Computed values

With rev-vdW-DF2//r2SCAN+rVV10, we obtain for the reaction Ru(tmm)(CO)3 → Ru(tmm)(CO)2* + CO (Ru(tmm)(CO)3 = tricarbonyl(trimethylenemethane)ruthenium) at a full inhibitor layer of 3-hexyne (bound by hexyne + H* → C6H11*; 2.7 per nm²), less one molecule per cell, on a-TiO<sub>2</sub> (4.1 OH/nm²) (1.46 nm² cell) (remark: not checked against measurements; one patch of a glass that a learned potential made; the separated products may be too high) an energy of the separated products relative to the separated reactants of 0.74 eV.
Calculations on COH* → OH* + C* on Al/Sc-terminated Al<sub>3</sub>Sc(111) with rev-vdW-DF2 (remark: not checked against measurements; an adsorbed atom has sunk below the surface) yield a reaction energy at infinite separation of the adsorbed species of -2.33 eV.
Calculations on RhCl(CO)* → RhCl* + CO* on Rh(111) precovered with 7.9 O atoms/nm² (1.01 nm² cell) with optB88-vdW//rev-vdW-DF2 (remark: this method puts whole depositions too far uphill; the layer rearranges into a higher form than its reference, and a lower one may exist; the search may have missed a lower arrangement of the layer) yield a reaction energy at infinite separation of the adsorbed species of 0.23 eV.
Calculations on the reaction CBr4(g) → CBr3* + Br* (dissociative adsorption; CBr3 goes to the P atom and Br to the In atom) at two top atoms that surface each other across a trough (bare In and bare P) on clean InP(110) surface (1.47 nm² cell) with RPBE//r2SCAN+rVV10 (remark: not checked against measurements; its electronic state is in doubt; other bonds change too) yield an energy change on going from the separated reactants to the product of -0.49 eV.
With rev-vdW-DF2, we obtain for the decomposition of surface-bound WF<sub>3</sub> to surface-bound WF<sub>2</sub> and fluorine adatom on W(110) (remark: this method puts whole depositions too far uphill) a reaction energy at infinite separation of the adsorbed species of -0.03 eV.
Calculations on the decomposition of surface-bound NH<sub>3</sub> to surface-bound NH<sub>2</sub> and H on Ru(0001) with 5.9 coadsorbed NH per nm² (1.02 nm² cell) with RPBE//rev-vdW-DF2 (remark: not checked against measurements; the layer rearranges into a lower form than its reference) yield a reaction energy at infinite separation of the adsorbed species of -0.14 eV.
With rev-vdW-DF2//r2SCAN+rVV10, we obtain for the reaction hexyne → C6H9* + H* (by C-H scission, on the surface's metal atoms; hexyne = 3-hexyne) on bare TiN(100) (1.16 nm² cell) (remark: not checked against measurements) a reaction energy from the separated reactants to the adsorbed products, with the surface annealed of -0.46 eV.
With optB88-vdW//rev-vdW-DF2, we obtain for Al(CH<sub>2</sub>CHCH<sub>2</sub>)I* dissociation into AlI* and CH<sub>2</sub>CHCH<sub>2</sub>* on the Al/Ni-terminated NiAl(110) surface (remark: this method puts whole depositions too far uphill) a reaction energy at infinite separation of the adsorbed species of 0.36 eV.